Simulation summary

Formula	Space group	System	Theory	Electron affinity (EA) [eV]
wurtzite magnesium telluride(10-10) surface	-	4.0 Å film	SCAN	2.62
ordered CuCl0.5Br0.5(010) surface	Pmc21	19.8 Å film	DFT (PBEsol)	4.26